DFT results

HSE06 predicts that a neutral vacant Zr site (site 5 of 5) in hafnium zirconium niobium nitride (HfZr₅NbN₇) (R3m) (42-atom supercell) has an electronic DOS in a window of about ±0.4 eV centered on the Fermi energy of 0.275 states/eV per atom.

PBEsol predicts that ordered Cd₀.₅Zn₀.₅PbAs₂ (I4̄) has an electronic DOS in a window of about ±0.4 eV centered on the Fermi energy of 0.133 states/eV per atom.

r2SCAN gives Na substituting for Ni in Ni2In3 (P-3m1) (1 in 12) an electronic DOS in a window of about ±0.4 eV centered on the Fermi energy of 0.336 states/eV per atom.

HSE06 gives a neutral vacant Ti site (next to 8 Ti and 4 Zn) in Ti-Cu-Zn compound Ti₆CuZn (P4/mmm) (32-atom supercell) an electronic DOS in a window of about ±0.4 eV centered on the Fermi energy of 0.959 states/eV per atom.